Calculations on V on Hf's site at the I2 stacking fault on (0001) in hafnium (Hf) (P6$_{3}$/mmc) with DFT (r2SCAN) yield a nearest-neighbor distance of V on the site nearest the fault plane of 3.108 Å, a d$_{NN}$(V) far from the fault of 3.019 Å and a relaxation volume at a bulk-like site far from the fault plane of -5.9 Å³.